PET-OMat-S (machine-learned potential) gives Fe₃Co₂Mn (P4/mmm) an average volume per atom of 11.4 Å^3/atom. GFN1-xTB (tight binding) predicts that ordered Sn₀.₂Si₀.₈C (P3m1) ((0001)-plane biaxial strain: -1.2%) (remark: without LO-TO splitting) has a maximum zone-center phonon frequency (no LO-TO splitting) of 877 cm⁻¹. PET-OMat-S (machine-learned potential) gives HfZr₂TiSi₄ (Pmm2) (remark: without LO-TO splitting) a maximum zone-center phonon frequency (no LO-TO splitting) of 370 cm⁻¹. HSE06@PBE predicts that a 2D sheet of GeBi₂Se₂Te₂ has a calculated E_g^dir of 1.414 eV. GGA-PBEsol predicts that PbSnSTe (R3m) (+1.2% biaxial strain in the (0001) plane) has an average volume per atom of 28.5 Å^3/atom. GGA-PBEsol predicts that InAuAl₂P₄ (Pmm2) (-1.6% axial strain in the [010] direction) has a density of states within about 0.2 eV of the Fermi energy of 0.316 states/eV per atom, an elastic strain energy of 0.778 meV/atom and a σ_uniaxial (tensile > 0) of -0.976 GPa. SCAN predicts that LiScS₂ (R3̄m) has a formation energy from the elements of -2.08 eV/atom. GGA-PBEsol predicts that Zr₂TiPtSi₄ (Pm) ((001)-plane biaxial strain: -1%) has an average volume per atom of 16.1 Å^3/atom. GGA-PBE predicts that yttrium niobate (P4̄m2) (remark: doubtful: it includes the strain energy of another functional's geometry) has a formation energy from the elements of -3.04 eV/atom. GGA-PBE gives Ti2NbCN2 (P3m1) a calculated bandgap of 0.00 eV. WC gives Ge3Si5 (Amm2) (+2% biaxial strain in the (100) plane) an elastic strain energy of 9.636 meV/atom and an average in-plane stress (tensile positive) of 3.598 GPa. GGA-PBEsol predicts that W₄Ag (Fmmm) ((001)-plane biaxial strain: -1.2%) has a density of states within about 0.2 eV of the Fermi energy of 0.536 states/eV per atom. GGA-PBEsol predicts that a 2D sheet of indium monoselenide has an electron affinity χ of 3.71 eV. GGA-PBEsol predicts that CsCl-type LaMg ((110)-plane biaxial strain: -0.5%) has a density of states within about 0.2 eV of the Fermi energy of 1.033 states/eV per atom, an average Fermi velocity of 3.516 10⁵ m/s, an elastic strain energy of 0.322 meV/atom and an average in-plane stress (tensile positive) of -0.416 GPa. r2SCAN meta-GGA gives CuPt-ordered Ga₀.₅Al₀.₅As an average volume per atom of 22.8 Å^3/atom. PET-OMat-S (machine-learned potential) predicts that Cu₂Si (P6₃/mmc) (under 6 GPa) has an average volume per atom of 12.0 Å^3/atom.